Experimentally, unstrained Fe2O3 (α, R-3c) has an ordered moment of 4.9 μB (for Fe). Within r²SCAN, Rh2O3(II)-type Fe2O3 (under biaxial strain of -2.25% in the (100) plane, other dimensions fixed) is found to have a largest spin moment on one atom of 4.178 μB, an energy relative to the unstrained cell of 16.96 meV/atom and a mean in-plane stress, positive in tension of -12.31 GPa.

Rb3OsS4 [I4/mmm] was studied in r²SCAN, where its volume equals 29.8 Å³ per atom.

Within LDA, Mo2Se8TiW [P3m1] is found to have a density of states within about 0.4 eV of the Fermi level of 0.178 states/eV per atom.

Within r²SCAN, AuPt3Y2 [P4mm] (remark: doubtful) is found to have a density of states within about 0.2 eV of the Fermi level of 0.398 states/eV per atom.

Within HSE06, Hf2Ge [I4/mcm] (+1.5% uniaxial strain along [001], other dimensions held) (remark: doubtful) is found to have a density of states within about 0.2 eV of the Fermi level of 0.362 states/eV per atom.

Zr6PdSn [P3] was studied in PET-OMAD-S (machine-learned potential) (remark: without LO-TO splitting), where its highest zone-center phonon frequency equals 212 cm⁻¹.

Within PET-MAD-S 1.6 (machine-learned potential), GeLiNaO6Te [R3] (+1% (0001) biaxial strain) is found to have an energy relative to the unstrained cell of 2.486 meV/atom and a mean in-plane stress, positive in tension of 3.366 GPa.

Within PET-OMat-S (machine-learned potential), CoGa8La2 [P4/mmm] (-1% axial strain in the [100] direction) is found to have an energy relative to the unstrained cell of 0.691 meV/atom and a uniaxial stress, positive in tension of -1.115 GPa.

SrCaMg4Al4N8 [P1] was studied in HSE06, where its lattice constant a equals 5.983 Å, its lattice constant b equals 5.993 Å, its lattice constant c equals 6.568 Å, its density equals 3.391 g/cm³, its mean distance to the nearest neighbour equals 1.997 Å and its shortest distance from Sr to its first shell of neighbours equals 2.663 Å.

CrN [I4/mmm] was studied in BEEF-vdW, where its net magnetic moment equals 0.00 μB per atom.

Within RS-DDH+SOC, C6H12S2 [P-1] is found to have a computed smallest direct gap of 5.068 eV.

Within PBEsol, IrNi5 [P-62m] (-1.5% (0001) biaxial strain) is found to have a net magnetic moment of 0.58 μB per atom.

Within r²SCAN, CuAg [Pmma] (on the lattice of AgAu) is found to have a density of states within about 0.2 eV of the Fermi level of 0.323 states/eV per atom.

In2MgSe4 [I422] (at 4 GPa) was studied in M11, where its computed band gap equals 5.41 eV.

Within HSE06, Si2TaTi3 [Fmm2] is found to have a density of states within about 0.2 eV of the Fermi level of 0.383 states/eV per atom.

Al2Ge2O7 [P43212] was studied in PBEsol, where its lowest optical phonon at the zone centre (negative if imaginary) equals -164.9 cm⁻¹, its mean electronic relative permittivity equals 3.579, its long-wavelength refractive index (mean over directions) equals 1.892 and its birefringence (extraordinary less ordinary index) equals 0.017.